| Formula | Symmetry | Case | Theory | Remark | Result |
|---|---|---|---|---|---|
| H1 Te1 Tl1 | #2 | +1.6% biaxial strain in the (100) plane, other dimensions held | B3LYP | doubtful | calculated bandgap 0.77 eV |
| MoSi4C5 | P3m1 | - | DFT-PBEsol | - | stiffness matrix element C33 486.6 GPa; stiffness matrix element C44 95.68 GPa; VRH Poisson's ratio 0.259; longitudinal wave speed c_L in a polycrystal 9.763 km/s; polycrystalline shear wave velocity 5.569 km/s; θ_D from elastic constants 833.3 K |
| S1 Sn5 Te4 | #166 | - | MACE-MPA-0 (machine-learned potential) | - | cell volume per atom 31.1 A^3/atom |
| MoSi2-type HfPd2 | - | - | DFT-r2SCAN | - | enthalpy of formation -0.82 eV per atom |
| Ba1 Ca1 O8 W2 | #119 | - | DFT-r2SCAN | - | calculated min. direct gap 5.003 eV |
| Al3 Cu2 Pd1 | #123 | - | DFT-PBEsol | - | bulk modulus B 141 GPa |
| As5 Ti4 | #87 | - | DFT-HSE06 | - | calculated bandgap 0.00 eV |
| Mg4PbSiO8 | P3m1 | - | DFT-PBEsol | - | cell volume per atom 11.6 A^3/atom |